{"formula": "AlAgCo", "sg": "I4mm", "xc": "DFT-PBE", "formation energy [eV/atom]": -0.1}